Formula; Symmetry; Method; Result
rhombohedral CsBiSeS; R3m; r2SCAN+rVV10; "mean Bader charge (Cs) 0.78 e; mean Bader charge (Bi) 1.28 e; mean Bader charge (Se) -0.97 e; mean Bader charge (S) -1.09 e"
tetragonal Ba₂SrAl; P4/mmm; r2SCAN; volume 48.3 Å³ per atom